Task: estimate the Stillinger-Weber (force field) result for ordered Cd$_{0.5}$Zn$_{0.5}$Se$_{0.25}$Te$_{0.75}$ (space group P3m1).
Answer: B$_{0}$ 51 GPa

Task: estimate the optB88-vdW result for CaC$_{2}$N$_{2}$SeS (space group P-1).
Answer: calculated band gap E$_{g}$ 3.02 eV

Q: What does HSE06 give for ordered Mg$_{0.5}$Zn$_{0.5}$KF$_{3}$ (space group Fm-3m)?
A: The average electron effective mass is 0.52 m0.

Q: What does HSE06 give for PbSiO$_{3}$ (space group Pm-3m)?
A: The calculated band gap E$_{g}$ is 2.84 eV.